Computed values

1. PbSn₂ [Fm3̄m, cubic], lattice fixed to that of PtSn₂: PBE (remark: doubtful) mean density of states in a window of roughly ±0.2 eV centred on E_F 0.406 states/eV per atom
2. rocksalt NbC [Fm3̄m, cubic], ε_biax = +0.8% in the (001) plane: PBEsol product of resistivity and electron mean free path in the ab plane 7.168 10⁻¹⁶ Ω m², out-of-plane (c-axis) ρλ product 7.194 10⁻¹⁶ Ω m², strain-induced change in total energy 3.255 meV atom⁻¹, mean biaxial stress (tension positive) 5.787 GPa
3. LiCu2Ge [Fm-3m]: MS2 heat of formation -0.19 eV per atom
4. AlBN₂ [P4̄m2, tetragonal], [001]–[100] shear strain: +3%: PBEsol effective mass of electrons 0.41 mₑ
5. InAl2P2N [P3m1]: PBEsol shear modulus (VRH average) 45.13 GPa, VRH Young's modulus 117.0 GPa, second-order elastic constant C11 165.8 GPa, second-order elastic constant C12 62.44 GPa, second-order elastic constant C13 54.11 GPa, second-order elastic constant C33 192.6 GPa
6. SrPb₃Te₄ [Pm3̄m, cubic]: PBEsol density 7.402 g/cm3, average nearest-neighbour interatomic distance 3.246 Å, unit cell dimension a 6.492 Å, mean bond length at the Sr site for 6-fold coordination 3.246 Å, mean bond length at the Pb site for 6-fold coordination 3.246 Å
7. MgCdGe₂O₆ [R3, rhombohedral]: LDA hole conductivity effective mass (directional harmonic mean) 2.022 mₑ
8. hcp Hf: PBEsol Θ_D (elastic) 240.0 K [experiment: Debye temperature = 254 K]
9. Be [P6₃/mmc, hexagonal], -2.4% uniaxial deformation along [0001]: PBEsol phonon contribution to the c-axis resistivity at room temperature 3.824 μΩ·cm, dimensionless electron–phonon coupling λ_el-ph 0.176, mean free path l_e of conduction electrons at room temperature 59.49 nm [experiment: unstrained Be (P63/mmc): resistivity = 3.57 μΩ cm (along c, 298 K), electron–phonon coupling constant = 0.24 (crystalline state)]
10. HfMo₃N₄ [P6̄m2, hexagonal]: r²SCAN second-order elastic constant C33 541.8 GPa, second-order elastic constant C44 111.8 GPa, ν_H 0.307, longitudinal wave speed c_L in a polycrystal 7.085 km s⁻¹, transverse sound velocity v_t of the polycrystalline aggregate 3.740 km s⁻¹, Θ_D (elastic) 570.0 K
11. CuAu-ordered InGaP₂: PBEsol V/N 22.6 Å3/atom
12. CdZn3O4 [P-43m]: SevenNet-l3i5 (machine-learned potential) heat of formation -1.30 eV per atom